First-principles data

AlN(0001), with NH2 on three in four of the top Al atoms and NH3 on the rest, carrying the product of N-H* + Ru(cymene)(chd) → N-Ru(cymene)(chd·H)*, reaction Ru(cymene)(chd·H)* + H2 → Ru(chd·H)(H2)* + cymene (with the co-reactant's H-H bond parted), 1.00 nm² cell / optB88-vdW//r2SCAN+rVV10 (remark: not checked against measurements; a lower path may exist; a structure isn't fully relaxed; crowded by its periodic images; the ligand could probably leave far faster unaided; the polar slab has an unscreened field; the precursor's own reaction is doubtful; the reference surface relaxed to a lower form) / largest barrier from a minimum on the path itself: 0.17 eV